Computed values

* Fe, (001) film, about 13 Å thick: PBEsol density of states within about 0.2 eV of the Fermi level 1.174 states/eV per atom, spin polarisation near the Fermi level -2.62 %, largest spin moment on one atom 2.843 μB
* NiAl2 [P-3m1]: LDA density of states within about 0.2 eV of the Fermi level 0.370 states/eV per atom, mean Fermi velocity 6.449 10⁵ m/s
* TaNbS2Se2 [C2/m], sheet, 2 layers: PBE+D3(BJ) density of states within about 0.2 eV of the Fermi level 0.518 states/eV per atom
* VSi2 (vanadium disilicide), film, in (001) orientation,, about 10 Å thick, with Ta for the outermost V: LDA density of states within about 0.2 eV of the Fermi level 0.642 states/eV per atom
* PtTe2 [P-3m1], (10-10) surface, 7.0 Å film: AM05 density of states within about 0.2 eV of the Fermi level 0.193 states/eV per atom
* WMo2 [Fmmm], (010)-oriented surface, 11.2 Å film: PBE density of states within about 0.2 eV of the Fermi level 0.777 states/eV per atom
* SnPb2CGe2 [I-4m2], (100) surface, 4.2 Å film: PBEsol (remark: doubtful) density of states within about 0.2 eV of the Fermi level 0.079 states/eV per atom
* CuAu2 [C2/c], (001)-oriented surface, 11.4 Å film: PBEsol density of states within about 0.2 eV of the Fermi level 0.321 states/eV per atom
* L12 HfIr3: PBE+SOC density of states within about 0.2 eV of the Fermi level 0.696 states/eV per atom, mean Fermi velocity 4.792 10⁵ m/s
* La3Mg [Pm-3m], (111)-oriented surface, 8.7 Å film: PBE density of states within about 0.2 eV of the Fermi level 1.362 states/eV per atom
* ThCr2Si2-type LaPd2As2, (100)-oriented surface, 6.4 Å film: r²SCAN+SOC (remark: doubtful) density of states within about 0.2 eV of the Fermi level 0.434 states/eV per atom
* Si3C [R3m], (11-20) surface, 5.1 Å film: LDA density of states within about 0.2 eV of the Fermi level 0.381 states/eV per atom
* hcp titanium: LDA (VWN) density of states within about 0.2 eV of the Fermi level 1.142 states/eV per atom, mean Fermi velocity 2.465 10⁵ m/s
* Ta5NbN6 [P-62m], (10-10)-oriented surface, 13.5 Å film: PBEsol density of states within about 0.2 eV of the Fermi level 0.382 states/eV per atom
* NbH (niobium monohydride), film, in (001) orientation,, about 8 Å thick, with Cl for the outermost H: optB88-vdW density of states within about 0.2 eV of the Fermi level 1.077 states/eV per atom
* SrCu2As2 [I4/mmm], (100)-oriented surface, 6.2 Å film: r²SCAN density of states within about 0.2 eV of the Fermi level 0.367 states/eV per atom